First-principles data

compound, system, functional, remark, effective Hubbard correlation energy U of the defect [eV]
O_i in a-In-Zn-O (In:Zn = 1:3), "at a site where it rests at charge 0 as a peroxide ion, with O bonded to Zn at 2.12 Å, In at 2.16 Å, and O bonded to Zn at 1.99 Å, Zn at 2.04 Å, Zn at 2.13 Å", DD-PBE0, "a learned potential made the glass; not checked against measurements, and a related check on crystals missed; a single hole may be bound too weakly; one site in one model", -0.52